DFT results

Within rev-vdW-DF2, Ru(tmm)(CO)3 adsorbed on Ru(0001) precovered with 7.5 NH per nm² (1.59 nm² cell, tmm: trimethylenemethane) is found to have a net Bader charge on the adsorbate of -1.40 e, a work function change on adsorption of 0.39 eV and a highest harmonic wavenumber of the adsorbate of 3118 cm-1.